Ba₄NAt₄Cl in I222; r2SCAN+rVV10; formation energy: -1.8 eV per atom
FeSiO₄H₂ in Pm; r2SCAN+U; formation energy: -1.9 eV per atom
Co₂KO₃ in Cm; r2SCAN+U+rVV10; formation energy: -1.3 eV per atom
LiTiTe2 in P-3m1; DFT-PBE; formation energy: -0.8 eV per atom